Simulation summary

[DFT (PBEsol)] LaRhNiGa2 (space group No. 129): bulk modulus = 119 GPa
[PET-OMat-S (machine-learned potential)] Sr3CaHf4Sb8 (space group R-3m): bulk modulus = 52 GPa
[PET-OMat-S (machine-learned potential)] WCrFeAl (space group No. 216): bulk modulus = 211 GPa
[DFT (PBEsol)] Ca5Ir3O12 (space group No. 189): bulk modulus = 133 GPa
[PET-MAD-S 1.6+D3(BJ) (machine-learned potential)] ordered Ba1.5Sr1.5TaN3 (space group No. 6): bulk modulus = 41 GPa
[DFT (PBEsol)] HfPtPdCu (space group No. 119): bulk modulus = 205 GPa
[PET-OMat-S (machine-learned potential)] Ta8Pd (space group No. 139): bulk modulus = 192 GPa
[DFT (PBEsol)] Y3ScIr4 (space group No. 123): bulk modulus = 153 GPa
[DFT (PBEsol)] Hf3Mo2Pd (space group Cmmm): bulk modulus = 172 GPa
[DFT (PBEsol)] TaZn8 (space group I4/mmm): bulk modulus = 115 GPa
[MACE-MPA-0 (machine-learned potential)] ordered MgSn0.5Si0.5As2 (space group No. 82): bulk modulus = 64 GPa
[r2SCAN meta-GGA] ordered Mg0.5Hg0.5Se (space group No. 8): bulk modulus = 49 GPa
[HSE06 hybrid DFT] MnRe5Cd2Ge4 (space group No. 65) (remark: not the ground state): bulk modulus = 167 GPa
[PBEsol+D3(BJ)] SrAlO3 (space group Pm-3m): bulk modulus = 171 GPa
[DFT (PBEsol)] InAl4As2Sb3 (space group Cm): bulk modulus = 57 GPa
[PET-OMat-S (machine-learned potential)] RuRhCoNi2 (space group No. 8): bulk modulus = 198 GPa
[DFT (PBEsol)] ordered Ga0.25Al0.75P0.5Sb0.5 (space group No. 8): bulk modulus = 67 GPa
[DFT (PBEsol)] Li3YAs2 (space group No. 164): bulk modulus = 58 GPa
[r2SCAN meta-GGA] NaZn2InS4 (space group No. 8): bulk modulus = 51 GPa
[PET-OMat-S (machine-learned potential)] ordered Al0.6In0.4P0.4Sb0.6 (space group No. 44): bulk modulus = 53 GPa
[PET-MAD-S 1.6 (machine-learned potential)] Sr3LiPd3 (space group No. 63): bulk modulus = 46 GPa
[DFT (PBEsol)] V7Fe6 (space group R-3m): bulk modulus = 232 GPa
[MACE-MPA-0 (machine-learned potential)] Sr3PtAl3Sn2 (space group No. 189): bulk modulus = 51 GPa
[DFT (PBEsol)] Ta2TiVFe2 (space group C2/m): bulk modulus = 227 GPa
[PET-OMat-S (machine-learned potential)] TaTi4C5 (space group No. 87): bulk modulus = 263 GPa
[PET-OMat-S (machine-learned potential)] ordered Zr0.25Ti0.75CoGe (space group No. 6): bulk modulus = 153 GPa
[PET-MAD-S 1.6 (machine-learned potential)] Ti4CuBi2 (space group No. 140): bulk modulus = 87 GPa
[DFT (PBEsol)] Sc2BiSbO8 (space group No. 71): bulk modulus = 171 GPa
[PET-MAD-S 1.6 (machine-learned potential)] Ca4Zn2Al (space group No. 166): bulk modulus = 29 GPa
[DFT (PBEsol)] GaO (space group No. 71): bulk modulus = 105 GPa
[rVV10] ZrSn3Se8 (space group No. 10) (remark: doubtful: it relaxed to a cell whose proportions differ from the given one's by over 8%): bulk modulus = 34 GPa
[PET-MAD-S 1.6 (machine-learned potential)] Cs2PbF2Cl2 (space group No. 139): bulk modulus = 25 GPa